ZrMoSn2S8 in C2/m, -2.4% uniaxial strain along [100] by PBEsol+DMFT → largest persistent d-electron local moment in the paramagnet 1.087 μB, max. d-shell μ_inst 2.013 μB
Pt-Ni compound Pt3Ni in P4/mmm, #123 by PBEsol+DMFT → largest persistent d-electron local moment in the paramagnet 0.338 μB, max. d-shell μ_inst 1.063 μB, quasiparticle mass enhancement 1.305
Ruddlesden–Popper Sr3V2O7, under an applied pressure of 4.5 GPa by PBEsol+DMFT → largest persistent d-electron local moment in the paramagnet 0.430 μB, max. d-shell μ_inst 1.573 μB, quasiparticle mass enhancement 1.683
tin tantalum molybdenum sulfide (SnTaMoS6) in P3m1, #156, under an applied pressure of 4.5 GPa by PBEsol+DMFT → largest persistent d-electron local moment in the paramagnet 0.197 μB, max. d-shell μ_inst 1.826 μB, quasiparticle mass enhancement 1.078
barium nickel silver oxide (Ba4NiAgO8) in Cmmm, #65, -1% axial strain in the [100] direction by PBEsol+DMFT → largest persistent d-electron local moment in the paramagnet 0.103 μB, max. d-shell μ_inst 1.206 μB, quasiparticle mass enhancement 1.126
Sc2AlCo3 in R-3m by PBEsol+DMFT → largest persistent d-electron local moment in the paramagnet 0.257 μB, max. d-shell μ_inst 1.432 μB, quasiparticle mass enhancement 1.377
CuSe in R3m by PBEsol+DMFT → largest persistent d-electron local moment in the paramagnet 0.010 μB, max. d-shell μ_inst 0.356 μB, quasiparticle mass enhancement 1.003
Cr-Rh compound CrRh5 in Cmmm, #65 by PBEsol+DMFT → largest persistent d-electron local moment in the paramagnet 1.017 μB, max. d-shell μ_inst 2.358 μB, quasiparticle mass enhancement 1.527
iron cobalt germanide (FeCo6Ge) in P-6m2, #187 by PBEsol+DMFT → largest persistent d-electron local moment in the paramagnet 1.512 μB, max. d-shell μ_inst 2.279 μB, quasiparticle mass enhancement 2.050
Lu-Co-Ga compound LuCoGa5 in P4/mmm, #123 by PBEsol+DMFT → largest persistent d-electron local moment in the paramagnet 0.069 μB, max. d-shell μ_inst 1.350 μB, quasiparticle mass enhancement 1.101
zirconium nickel oxide (Zr3NiO) in Cmcm, #63, biaxial ε∥ = +1.5%, (010) plane by PBEsol+DMFT → largest persistent d-electron local moment in the paramagnet 0.044 μB, max. d-shell μ_inst 1.058 μB, quasiparticle mass enhancement 1.057
niobium rhodium boride (NbRh3B) in Pm-3m, #221 by PBEsol+DMFT → largest persistent d-electron local moment in the paramagnet 0.479 μB, max. d-shell μ_inst 1.775 μB, quasiparticle mass enhancement 1.265